* ScCo2Al (space group Pmma): r2SCAN ⟨q_Bader⟩(Sc) 1.49 e, ⟨q_Bader⟩(Co) -0.85 e, ⟨q_Bader⟩(Al) 0.21 e
* BaLa2Mg9 intermetallic (space group R-3m, No. 166): r2SCAN ⟨q_Bader⟩(Ba) 1.03 e, ⟨q_Bader⟩(La) 0.82 e, ⟨q_Bader⟩(Mg) -0.30 e
* PtAg2Au2 intermetallic (space group P-1, No. 2): r2SCAN ⟨q_Bader⟩(Pt) -0.26 e, ⟨q_Bader⟩(Ag) 0.25 e, ⟨q_Bader⟩(Au) -0.12 e
* CaLa3Rh8 intermetallic (space group R3m, No. 160): r2SCAN ⟨q_Bader⟩(Ca) 1.33 e, ⟨q_Bader⟩(La) 1.38 e, ⟨q_Bader⟩(Rh) -0.68 e
* Ca1 Ni2 O18 P4 V2 (space group Pmc2_1, No. 26): r²SCAN+U ⟨q_Bader⟩(Ca) 1.68 e, ⟨q_Bader⟩(Ni) 1.44 e, ⟨q_Bader⟩(V) 2.42 e, ⟨q_Bader⟩(P) 3.88 e, ⟨q_Bader⟩(O) -1.39 e
* calcium silver antimonide (CaAgSb) (space group P6_3/mmc, No. 194): r²SCAN+rVV10 ⟨q_Bader⟩(Ca) 1.44 e, ⟨q_Bader⟩(Ag) -0.40 e, ⟨q_Bader⟩(Sb) -1.04 e
* SiC3H9Cl (space group P2_1/m, No. 11): r²SCAN+rVV10 ⟨q_Bader⟩(Si) 2.93 e, ⟨q_Bader⟩(C) -0.82 e, ⟨q_Bader⟩(H) 0.04 e, ⟨q_Bader⟩(Cl) -0.80 e
* Ag3 Gd1 P2 S8 (space group C2/c, No. 15): r2SCAN ⟨q_Bader⟩(Ag) 0.48 e, ⟨q_Bader⟩(Gd) 1.95 e, ⟨q_Bader⟩(P) 1.55 e, ⟨q_Bader⟩(S) -0.81 e
* yttrium silicide (Y4Si3) (space group I-43d, No. 220): r2SCAN ⟨q_Bader⟩(Y) 1.61 e, ⟨q_Bader⟩(Si) -2.15 e
* cesium silver fluoride (Cs3AgF5) (space group P4/mbm, No. 127): r2SCAN ⟨q_Bader⟩(Cs) 0.91 e, ⟨q_Bader⟩(Ag) 1.12 e, ⟨q_Bader⟩(F) -0.77 e
* Y2NI3 (space group C2/m): r²SCAN+rVV10 ⟨q_Bader⟩(Y) 1.97 e, ⟨q_Bader⟩(N) -1.87 e, ⟨q_Bader⟩(I) -0.69 e
* BaVO(H2PO4)(PO4)·H2O (space group P21/c): r²SCAN+U ⟨q_Bader⟩(Ba) 1.73 e, ⟨q_Bader⟩(V) 2.21 e, ⟨q_Bader⟩(H) 0.65 e, ⟨q_Bader⟩(P) 3.88 e, ⟨q_Bader⟩(O) -1.43 e
* Tl3CrBr6 (space group P21/c): r²SCAN+U+rVV10 ⟨q_Bader⟩(Tl) 0.70 e, ⟨q_Bader⟩(Cr) 1.50 e, ⟨q_Bader⟩(Br) -0.60 e
* C (space group Fd-3m, No. 227): r2SCAN ⟨q_Bader⟩(C) 0.00 e
* Ca5Ni3 (space group I4/mcm): r2SCAN ⟨q_Bader⟩(Ca) 1.18 e, ⟨q_Bader⟩(Ni) -1.97 e
* Na10Be4Si4O17 (space group P-43m): r2SCAN ⟨q_Bader⟩(Na) 0.88 e, ⟨q_Bader⟩(Be) 1.75 e, ⟨q_Bader⟩(Si) 3.30 e, ⟨q_Bader⟩(O) -1.71 e
* yttrium palladium germanide (YPd7Ge2) (space group I4/mmm, No. 139): r2SCAN ⟨q_Bader⟩(Y) 1.75 e, ⟨q_Bader⟩(Pd) -0.39 e, ⟨q_Bader⟩(Ge) 0.49 e
* potassium europium magnesium antimonide (K2EuMgSb2) (space group Pmc2_1, No. 26): r²SCAN+rVV10 ⟨q_Bader⟩(K) 0.72 e, ⟨q_Bader⟩(Eu) 1.28 e, ⟨q_Bader⟩(Mg) 1.49 e, ⟨q_Bader⟩(Sb) -2.11 e
* Au2InGa2 (space group P21/m): r2SCAN ⟨q_Bader⟩(Au) -0.85 e, ⟨q_Bader⟩(In) 0.73 e, ⟨q_Bader⟩(Ga) 0.49 e
* VPd5Pt4 intermetallic (space group C2/m, No. 12): r2SCAN ⟨q_Bader⟩(V) 1.30 e, ⟨q_Bader⟩(Pd) -0.03 e, ⟨q_Bader⟩(Pt) -0.28 e
* Cl6 Ge2 Li1 Tl1 (space group C2/c, No. 15): r²SCAN+rVV10 ⟨q_Bader⟩(Li) 0.92 e, ⟨q_Bader⟩(Tl) 0.78 e, ⟨q_Bader⟩(Ge) 1.15 e, ⟨q_Bader⟩(Cl) -0.67 e
* Cu2GaSe3 (space group Imm2): r2SCAN ⟨q_Bader⟩(Cu) 0.47 e, ⟨q_Bader⟩(Ga) 1.04 e, ⟨q_Bader⟩(Se) -0.66 e
* bismuth copper cobalt oxide (BiCu3Co4O12) (space group Im-3, No. 204): r²SCAN+U ⟨q_Bader⟩(Bi) 2.05 e, ⟨q_Bader⟩(Cu) 1.31 e, ⟨q_Bader⟩(Co) 1.58 e, ⟨q_Bader⟩(O) -1.02 e
* MgIn2 intermetallic (space group P2/m, No. 10): r2SCAN ⟨q_Bader⟩(Mg) 1.42 e, ⟨q_Bader⟩(In) -0.71 e
* CaCuAgSn2 intermetallic (space group I-4m2, No. 119): r2SCAN ⟨q_Bader⟩(Ca) 1.43 e, ⟨q_Bader⟩(Cu) -0.20 e, ⟨q_Bader⟩(Ag) -0.44 e, ⟨q_Bader⟩(Sn) -0.39 e
* C9H8N2O (space group P-1, No. 2): r²SCAN+rVV10 ⟨q_Bader⟩(C) 0.31 e, ⟨q_Bader⟩(H) 0.13 e, ⟨q_Bader⟩(O) -1.21 e, ⟨q_Bader⟩(N) -1.29 e
* strontium iron boride (SrFe2B6) (space group Immm, No. 71): r2SCAN ⟨q_Bader⟩(Sr) 1.32 e, ⟨q_Bader⟩(Fe) 0.56 e, ⟨q_Bader⟩(B) -0.41 e
* ordered TiTa1.5Nb0.5 (space group P2_1/m, No. 11): r2SCAN ⟨q_Bader⟩(Ti) 0.90 e, ⟨q_Bader⟩(Ta) -0.50 e, ⟨q_Bader⟩(Nb) -0.30 e
* As2 La5 Si2 (space group Cmce, No. 64): r²SCAN+rVV10 ⟨q_Bader⟩(La) 1.34 e, ⟨q_Bader⟩(Si) -1.61 e, ⟨q_Bader⟩(As) -1.74 e
* RbLiRe2O8 (space group C2/m): r2SCAN ⟨q_Bader⟩(Rb) 0.93 e, ⟨q_Bader⟩(Li) 0.92 e, ⟨q_Bader⟩(Re) 2.92 e, ⟨q_Bader⟩(O) -0.96 e
* SrHAsO4·H2O (space group Pbca, No. 61): r2SCAN ⟨q_Bader⟩(Sr) 1.71 e, ⟨q_Bader⟩(H) 0.63 e, ⟨q_Bader⟩(As) 2.80 e, ⟨q_Bader⟩(O) -1.28 e
* Sc2HfP3 (space group C2/m): r2SCAN ⟨q_Bader⟩(Sc) 1.68 e, ⟨q_Bader⟩(Hf) 1.90 e, ⟨q_Bader⟩(P) -1.75 e